* the reaction Ni(iPr-dad)2* → Ni(iPr-dad)* + iPr-dad* on Al/Ni-terminated NiAl(110) precovered with 1.8 CH3CH(CH2)CH3 per nm², 1.64 nm² cell, iPr-dad: 1,4-diisopropyl-1,4-diazabutadiene: rev-vdW-DF2 (remark: DFT didn't follow the whole path) dTS(Ni-N), breaking bond 2.71 Å, transition-state imaginary-mode wavenumber with immobile slab atoms, sign dropped 60 1/cm, Q_ads^TS (Bader, net) -1.29 e, zero-point energy correction to the forward activation energy -0.06 eV
* reaction Ni(iPr-dad)2* → Ni(iPr-dad)* + iPr-dad* on Ni/Si-terminated NiSi(010) (axes b < a < c), iPr-dad: 1,4-diisopropyl-1,4-diazabutadiene: rev-vdW-DF2 (remark: the surface itself rearranges; the barrier may be far too high, as the path may not begin at the reactant's lowest pose; the saddle is mainly another motion than the bond's breaking) dTS(Ni-N), breaking bond 2.04 Å, transition-state imaginary-mode wavenumber with immobile slab atoms, sign dropped 84 1/cm, Q_ads^TS (Bader, net) -1.62 e, zero-point energy correction to the forward activation energy -0.08 eV